Calculated properties

Calculations on K2PuSe3 [C2/m] with r2SCAN+rVV10 yield a mean K Bader volume of 21.6 Å^3, a mean Pu Bader volume of 20.5 Å^3 and a mean Se Bader volume of 39.7 Å^3. With r²SCAN, we obtain for ScHf$_{2}$InC [P4/mmm] a mean Sc Bader volume of 11.2 Å^3, a mean Hf Bader volume of 16.6 Å^3, a mean In Bader volume of 31.8 Å^3 and a mean C Bader volume of 15.4 Å^3. Calculations on La$_{4}$In$_{3}$Sn [I4/mmm] with r²SCAN yield a mean La Bader volume of 26.2 Å^3, a mean In Bader volume of 34.9 Å^3 and a mean Sn Bader volume of 38.1 Å^3. With r²SCAN, we obtain for Cu$_{15}$Nb$_{2}$V$_{3}$Se$_{20}$ [P$\bar{4}$2m] a mean Cu Bader volume of 14.7 Å^3, a mean Nb Bader volume of 13.9 Å^3, a mean V Bader volume of 10.2 Å^3 and a mean Se Bader volume of 30.3 Å^3.